First-principles data

With r2SCAN+rVV10, we obtain for the etch step ClF3(g) → ClF2 (on a further N) + F (on the site's own Si), with none of the surface's bonds parted (the first reaction of ClF3 near the Si-N back bond of (*N)SiF3; once the site has reacted with 2 HF) on a-Si3N4 (4.3 F nm⁻², 4.3 NH nm⁻²) (initial-state d(Si–F) = 1.57, 1.58, 1.58 Å, d(Si–N) = 1.67 Å, 1.16 nm² surface cell) (remark: its edge-sharing tetrahedra may be unusually reactive; one patch of a glass that a learned potential made; one site of one small amorphous model; the product is barely a minimum; the surface is metastable, as it has a lower form) a μ_⊥(products adsorbed) − μ_⊥(initial surface) per cell, positive toward the vacuum of -0.62 e Å.

Calculations on the etch step Br2(g) → Br (on a further Ge) + Br (on the site's own Ge), with the surface's Ge-Ge and Ge-Ge (the named bond) parted, and Ge-H formed (the first reaction of Br2 near the Ge-Ge back bond of (*Ge)3GeH) on (111)-oriented germanium in which every top surface atom carries one H atom (computational cell spanning 1.25 nm² in the surface plane) with r2SCAN+rVV10 yield a change in surface-normal dipole per cell at the TS vs. the pre-reaction surface (outward positive) of -0.85 e Å, a TS Hirshfeld charge (reacting Ge atom) of 0.07 e and a μ_⊥(products adsorbed) − μ_⊥(initial surface) per cell, positive toward the vacuum of -0.33 e Å.

Calculations on the etch step (*O)SiF3 + HF(g) + H2O(g) → *OH + H2O(g) + SiF4(g) (HF breaking the last Si-O back bond, with H2O as the proton's relay; once the site has reacted with 2 HF) on non-crystalline SiO2 with free OH at an areal density of 1.4 nm⁻² (Si site with initial Si-F bond lengths of 1.56, 1.57 and 1.58 Å and Si-O of 1.59 Å, cleavage of the 1.59 Å bond, 1.45 nm² surface cell) with r2SCAN+rVV10 (remark: one patch of a glass that a learned potential made; one site of one small amorphous model; the surface is metastable, as it has a lower form) yield a post-reaction outward dipole of the simulation cell minus that of the pre-reaction surface (any gas-phase product excluded) of 0.19 e Å.

With r2SCAN+rVV10, we obtain for the etch step F(g) → F (on the site's neighbour Si), with the surface's Si-Si parted (the first reaction of F• near the Si-Si back bond of (*Ge)(*Si)(*SiF)SiF; Ge in place of one of the site's Si neighbours) on F/Si(100)-(2×1) with F-Si-Si-F dimers (computational cell spanning 1.18 nm² in the surface plane) a μ_⊥(products adsorbed) − μ_⊥(initial surface) per cell, positive toward the vacuum of -0.14 e Å.